First-principles data

orthorhombic MoW5Ta6 (Immm) was studied in HSE06, where its DOS within ~0.4 eV of EF equals 0.650 states/eV per atom.

YScCSe (R3m) was studied in r2SCAN, where its harmonic average of the effective mass of holes over crystal directions equals 0.464 mₑ.

Within MS-PBEl, neutral Sn on the In site in trigonal Sn2InAg5Au4 (P3m1) (48 atoms per supercell, pure elements as reference) (remark: doubtful: it includes the strain energy of another functional's geometry) is found to have a formation energy E_f of 0.12 eV.

Mo substituting for Nb in HfNb2C3 (P-3m1) (1 in 8) was studied in PBEsol, where its ΔE_sub equals 1.38 eV.

Within r2SCAN+rVV10, a Cs-on-Rb substitution in monoclinic RbPO3 (P21/c) (1 of 8 replaced) (remark: doubtful: the cell isn't fully relaxed) is found to have a ΔE_sub of 0.01 eV.

Within TASK, a neutral N-site vacancy (site 1 of 3) in triclinic VS2N3Br2 (P-1) (supercell size: 32 atoms) is found to have a total spin magnetic moment of the cell of 1 μB and a largest on-site spin moment of 1.173 μB.

Within PBEsol, monoclinic B4P2AsSb (Cm) (remark: without LO-TO splitting) is found to have a highest-frequency Γ mode without LO–TO splitting of 785 cm⁻¹.

rhombohedral CoSi (R-3m) was studied in HSE06, where its calculated Eg equals 0.00 eV.

A neutral interstitial Ar atom in monoclinic Sn5PbSe6 (C2/m) (supercell size: 36 atoms) was studied in r2SCAN (remark: doubtful: the cells may differ in a second way, such as a distortion that only some of them made, so their differences needn't come from the stated change), where its maximum atomic displacement in the host lattice equals 2.763 Å.

Within MACE-MPA-0 (machine-learned potential), åkermanite-type CuSr2Si2O7 is found to have a bulk elastic modulus of 86 GPa.

Within r2SCAN+rVV10, a 2D sheet of monoclinic Nb2SnPtS8 (Pm) (thickness 1 layer) is found to have a work function Φ of 5.96 eV.

A neutral Sr-site vacancy in tetragonal Sn4Zn3CaSr2 (P-4m2) (supercell size: 30 atoms) was studied in PBEsol, where its DOS within ~0.4 eV of EF equals 0.360 states/eV per atom.

Within HSE06, tetragonal Cu2CaAs2 (P4/nmm) is found to have a calculated Eg of 0.00 eV.

The (110) surface of tetragonal La2AsTe (P4/mmm) (12.5 Å slab) was studied in HSE06 (remark: doubtful: it includes the strain energy of another functional's geometry), where its γ_surf equals 0.44 J m⁻².

Within SevenNet-l3i5 (machine-learned potential), a Lu-on-Y substitution in hexagonal Sc2Y3Sb3 (P63/mcm) (1 of 12 replaced) is found to have a ΔE_sub of 0.23 eV.

A N-on-O substitution (next to 1 Nb and 2 Ru) in tetragonal NbRuO4 (P-421m) (1 of 16 replaced) was studied in r2SCAN, where its ΔE_sub equals 2.52 eV.